DFT results

formula & symmetry & method & remark & result \\
\hline
trimolybdenum silicide & Pm-3n, #223 & RPBE on rescaled r²SCAN geometries & not checked against measurements & ballistic conductance per cross-sectional area of the bulk crystal for [110] transport at 300 K 0.764 ×10¹⁵ S/m² \\
nickel & Fm-3m, #225 & RPBE on rescaled PBEsol geometries & not checked against measurements & ballistic conductance per cross-sectional area of the bulk crystal for [001] transport at 300 K 1.76 ×10¹⁵ S/m² \\
Al3Pd2 & P-3m1, #164 & PBEsol on rescaled r²SCAN geometries & not checked against measurements & ballistic conductance per cross-sectional area of the bulk crystal for [1-210] transport at 300 K 0.558 ×10¹⁵ S/m² \\
tantalum monocarbide & Fm-3m, #225 & RPBE on rescaled r²SCAN geometries & not checked against measurements & ballistic conductance per cross-sectional area of the bulk crystal for [001] transport at 300 K 0.929 ×10¹⁵ S/m² \\
tantalum mononitride & Fm-3m, #225 & PBEsol + non-self-consistent spin-orbit coupling on rescaled r²SCAN geometries & not checked against measurements & ballistic conductance per cross-sectional area of the bulk crystal for [001] transport at 300 K 1.41 ×10¹⁵ S/m² \\
purple gold & Fm-3m, #225 & r2SCAN & not checked against measurements & ballistic conductance per cross-sectional area of the bulk crystal for [1-21] transport at 300 K 0.740 ×10¹⁵ S/m² \\
triniobium aluminide & Pm-3n, #223 & RPBE on rescaled r²SCAN geometries & not checked against measurements & ballistic conductance per cross-sectional area of the bulk crystal for [001] transport at 300 K 0.961 ×10¹⁵ S/m² \\
osmium monosilicide & Pm-3m, #221 & r2SCAN & not checked against measurements & ballistic conductance per cross-sectional area of the bulk crystal for [111] transport at 300 K 0.470 ×10¹⁵ S/m² \\